{"formula": "LaYAu8Ag4", "sg": "P4/mmm", "xc": "vdW-DF", "remark": "doubtful: it includes the strain energy of another functional's geometry", "energy of mixing from LaAu4Ag2 and YAu4Ag2 in the I4/mmm structure [meV/atom]": 1.237}